First-principles data

According to PBEsol, Y2CF2 (P-3m1) has an atomic volume of 14 Å3/atom. At the CHGNet 0.3.0 (machine-learned potential) level, InAl3Zn4La4 (Pm) (uniaxial strain ∥ [100]: -0.75%) shows an atomic volume of 24 Å3/atom. According to PBEsol, AlGa4InN6 (P3) (uniaxial strain ∥ [0001]: -0.5%) has an atomic volume of 12 Å3/atom. At the PBEsol level, GaCuSTe (Cc) shows an atomic volume of 22 Å3/atom. According to r²SCAN+rVV10, Zn2Hg2BeSe5 (R3m) has an atomic volume of 24 Å3/atom. At the PET-OMat-S (machine-learned potential) level, RhYP (I4_1md) shows an atomic volume of 19 Å3/atom. At the PET-OMat-S (machine-learned potential) level, Zr5ScN6 (C2/m) (at a pressure of 4 GPa) shows an atomic volume of 12 Å3/atom. At the MACE-MPA-0+D3(BJ) (machine-learned potential) level, PbH4 (I-43m) shows an atomic volume of 20 Å3/atom.